First-principles data

oxygen vacancy in amorphous In–Ga–Zn–O (In:Ga:Zn = 4:1:1) (S1 (174-atom structural model)) was studied in HSE06 (relaxed in HSE06) + transition-state theory with r2SCAN prefactors (remark: a learned potential made the glass; not checked against measurements), where its diffusion activation energy of the defect (charge state +2, 100–400 °C) equals 1.25 eV and its log10 of the diffusion pre-exponential factor D$_{0}$ in cm²/s, charge state +2, 100 to 400 °C equals -1.6.

interstitial H in amorphous In-Ga-Zn oxide (In:Ga:Zn = 1:1:2) (162-atom sample no. 5) was studied in DD-PBE0 + transition-state theory with r2SCAN prefactors (remark: a learned potential made the glass; the activation energy is too high, to judge by measurements), where its diffusion activation energy of the defect (charge state +1, 100–400 °C) equals 1.29 eV and its log10 of the diffusion pre-exponential factor D$_{0}$ in cm²/s, charge state +1, 100 to 400 °C equals -1.4.

Within r2SCAN + transition-state theory, H at an interstitial site in amorphous In-Ga-Zn oxide (In:Ga:Zn = 2:1:1 at. ratio) (S5 (171-atom structural model)) (remark: a learned potential made the glass; the activation energy is too high, to judge by measurements) is found to have a diffusion activation energy of the defect (charge state +1, 100–400 °C) of 1.52 eV and a log10 of the diffusion pre-exponential factor D$_{0}$ in cm²/s, charge state +1, 100 to 400 °C of -1.4.

interstitial H in amorphous Ga-Zn oxide (Ga:Zn = 2:1) (168-atom sample no. 7) was studied in HISS + transition-state theory with r2SCAN prefactors (remark: a learned potential made the glass; the activation energy is too high, to judge by measurements), where its diffusion activation energy of the defect (charge state +1, 100–400 °C) equals 1.29 eV and its log10 of the diffusion pre-exponential factor D$_{0}$ in cm²/s, charge state +1, 100 to 400 °C equals -1.6.

Within HISS + transition-state theory with r2SCAN prefactors, interstitial H in amorphous In-Ga-Zn oxide (In:Ga:Zn = 2:1:3) (162-atom sample no. 1) (remark: a learned potential made the glass; the activation energy is too high, to judge by measurements) is found to have a diffusion activation energy of the defect (charge state +1, 100–400 °C) of 1.48 eV and a log10 of the diffusion pre-exponential factor D$_{0}$ in cm²/s, charge state +1, 100 to 400 °C of -1.3.

hydrogen interstitial (H_i) in amorphous Ga-Zn oxide with Ga:Zn = 5:1 (S1 (174-atom structural model)) was studied in HSE06 + transition-state theory with r2SCAN prefactors (remark: a learned potential made the glass; the activation energy is too high, to judge by measurements), where its diffusion activation energy of the defect (charge state +1, 100–400 °C) equals 1.36 eV and its log10 of the diffusion pre-exponential factor D$_{0}$ in cm²/s, charge state +1, 100 to 400 °C equals -1.6.

an O vacancy in amorphous InGaZnO4 of low density (5.53 g/cm³) (168-atom sample no. 1) was studied in HSE06 (relaxed in HSE06) + transition-state theory with r2SCAN prefactors (remark: a learned potential made the glass; not checked against measurements), where its diffusion activation energy of the defect (charge state +2, 100–400 °C) equals 1.45 eV and its log10 of the diffusion pre-exponential factor D$_{0}$ in cm²/s, charge state +2, 100 to 400 °C equals -1.7.

oxygen vacancy in amorphous In–Ga–Zn–O (In:Ga:Zn = 5:1:6) (S4 (162-atom structural model)) was studied in HISS + transition-state theory with r2SCAN prefactors (remark: a learned potential made the glass; not checked against measurements), where its diffusion activation energy of the defect (charge state +2, 100–400 °C) equals 1.27 eV and its log10 of the diffusion pre-exponential factor D$_{0}$ in cm²/s, charge state +2, 100 to 400 °C equals -1.7.

O vacancy in a-Ga$_{2}$O$_{3}$ (S6 (180-atom structural model)) was studied in DD-PBE0 + transition-state theory with r2SCAN prefactors (remark: a learned potential made the glass; not checked against measurements; corrected for the glass's own relaxation), where its diffusion activation energy of the defect (charge state +2, 100–400 °C) equals 1.83 eV and its log10 of the diffusion pre-exponential factor D$_{0}$ in cm²/s, charge state +2, 100 to 400 °C equals -1.0.

Within DD-PBE0 + transition-state theory with r2SCAN prefactors, an O vacancy in amorphous In-Ga-Zn oxide (In:Ga:Zn = 1:3:2) (168-atom sample no. 7) (remark: a learned potential made the glass; not checked against measurements) is found to have a diffusion activation energy of the defect (charge state +2, 100–400 °C) of 1.40 eV and a log10 of the diffusion pre-exponential factor D$_{0}$ in cm²/s, charge state +2, 100 to 400 °C of -1.1.

interstitial H in amorphous In-Ga-Zn oxide (In:Ga:Zn = 1:4:1) (174-atom sample no. 2) was studied in HSE06 + transition-state theory with r2SCAN prefactors (remark: a learned potential made the glass; the activation energy is too high, to judge by measurements), where its diffusion activation energy of the defect (charge state +1, 100–400 °C) equals 1.33 eV and its log10 of the diffusion pre-exponential factor D$_{0}$ in cm²/s, charge state +1, 100 to 400 °C equals -1.8.

an O vacancy in amorphous In-Zn oxide (In:Zn = 2:1) (168-atom sample no. 5) was studied in r2SCAN + transition-state theory (remark: a learned potential made the glass; not checked against measurements; corrected for the glass's own relaxation), where its diffusion activation energy of the defect (charge state +2, 100–400 °C) equals 0.92 eV and its log10 of the diffusion pre-exponential factor D$_{0}$ in cm²/s, charge state +2, 100 to 400 °C equals -0.9.

Within DD-PBE0 + transition-state theory with r2SCAN prefactors, hydrogen interstitial (H_i) in amorphous In-Ga oxide with In:Ga = 1:1 (S7 (180-atom structural model)) (remark: a learned potential made the glass; the activation energy is too high, to judge by measurements) is found to have a diffusion activation energy of the defect (charge state +1, 100–400 °C) of 1.68 eV and a log10 of the diffusion pre-exponential factor D$_{0}$ in cm²/s, charge state +1, 100 to 400 °C of -0.9.

H at an interstitial site in amorphous In-Ga-Zn oxide (In:Ga:Zn = 2:3:1 at. ratio) (S4 (174-atom structural model)) was studied in HSE06 + transition-state theory with r2SCAN prefactors (remark: a learned potential made the glass; the activation energy is too high, to judge by measurements), where its diffusion activation energy of the defect (charge state +1, 100–400 °C) equals 1.24 eV and its log10 of the diffusion pre-exponential factor D$_{0}$ in cm²/s, charge state +1, 100 to 400 °C equals -2.2.

an O vacancy in amorphous Ga-Zn oxide (Ga:Zn = 1:1) (mean over samples) was studied in HSE06 + transition-state theory with r2SCAN prefactors (remark: a learned potential made the glass; not checked against measurements), where its diffusion activation energy of the defect (charge state +2, 100–400 °C) equals 1.76 eV.

V_O defect in amorphous Ga-Zn oxide, Ga/Zn = 1/5 (S3 (150-atom structural model)) was studied in r2SCAN + transition-state theory (remark: a learned potential made the glass; not checked against measurements), where its diffusion activation energy of the defect (charge state +2, 100–400 °C) equals 1.67 eV and its log10 of the diffusion pre-exponential factor D$_{0}$ in cm²/s, charge state +2, 100 to 400 °C equals -2.0.

Within HSE06 (relaxed in HSE06) + transition-state theory with r2SCAN prefactors, hydrogen interstitial (H_i) in amorphous In-Ga oxide with In:Ga = 1:2 (S8 (180-atom structural model)) (remark: a learned potential made the glass; the activation energy is too high, to judge by measurements) is found to have a diffusion activation energy of the defect (charge state +1, 100–400 °C) of 1.69 eV and a log10 of the diffusion pre-exponential factor D$_{0}$ in cm²/s, charge state +1, 100 to 400 °C of -0.8.

H at an interstitial site in amorphous In-Ga-Zn oxide (In:Ga:Zn = 5:1:3 at. ratio) (S6 (168-atom structural model)) was studied in DD-PBE0 + transition-state theory with r2SCAN prefactors (remark: a learned potential made the glass; the activation energy is too high, to judge by measurements), where its diffusion activation energy of the defect (charge state +1, 100–400 °C) equals 1.34 eV and its log10 of the diffusion pre-exponential factor D$_{0}$ in cm²/s, charge state +1, 100 to 400 °C equals -0.9.

H at an interstitial site in amorphous In-Ga-Zn oxide (In:Ga:Zn = 3:2:1 at. ratio) (S3 (174-atom structural model)) was studied in HISS + transition-state theory with r2SCAN prefactors (remark: a learned potential made the glass; the activation energy is too high, to judge by measurements), where its diffusion activation energy of the defect (charge state +1, 100–400 °C) equals 1.55 eV and its log10 of the diffusion pre-exponential factor D$_{0}$ in cm²/s, charge state +1, 100 to 400 °C equals -0.3.

Within HSE06 + transition-state theory with r2SCAN prefactors, hydrogen interstitial (H_i) in amorphous In-Ga oxide with In:Ga = 3:1 (S2 (180-atom structural model)) (remark: a learned potential made the glass; the activation energy is too high, to judge by measurements) is found to have a diffusion activation energy of the defect (charge state +1, 100–400 °C) of 1.19 eV and a log10 of the diffusion pre-exponential factor D$_{0}$ in cm²/s, charge state +1, 100 to 400 °C of -1.9.

Within HSE06 + transition-state theory with r2SCAN prefactors, H interstitial defect in amorphous In$_{2}$O$_{3}$ (S2 (180-atom structural model)) (remark: a learned potential made the glass; the activation energy is too high, to judge by measurements) is found to have a diffusion activation energy of the defect (charge state +1, 100–400 °C) of 1.19 eV and a log10 of the diffusion pre-exponential factor D$_{0}$ in cm²/s, charge state +1, 100 to 400 °C of -1.6.

an O vacancy in amorphous Ga-Zn oxide (Ga:Zn = 1:2) (156-atom sample no. 6) was studied in HSE06 + transition-state theory with r2SCAN prefactors (remark: a learned potential made the glass; not checked against measurements), where its diffusion activation energy of the defect (charge state +2, 100–400 °C) equals 1.09 eV and its log10 of the diffusion pre-exponential factor D$_{0}$ in cm²/s, charge state +2, 100 to 400 °C equals -1.5.

an O vacancy in amorphous In-Ga oxide (In:Ga = 2:1) (180-atom sample no. 3) was studied in r2SCAN + transition-state theory (remark: a learned potential made the glass; not checked against measurements), where its diffusion activation energy of the defect (charge state +2, 100–400 °C) equals 1.01 eV and its log10 of the diffusion pre-exponential factor D$_{0}$ in cm²/s, charge state +2, 100 to 400 °C equals -0.7.

Within r2SCAN + transition-state theory, H at an interstitial site in amorphous In-Sn-Zn oxide (In:Sn:Zn = 3:1:2 at. ratio) (S1 (145-atom structural model)) (remark: a learned potential made the glass; the activation energy is too high, to judge by measurements) is found to have a diffusion activation energy of the defect (charge state +1, 100–400 °C) of 1.10 eV and a log10 of the diffusion pre-exponential factor D$_{0}$ in cm²/s, charge state +1, 100 to 400 °C of -2.7.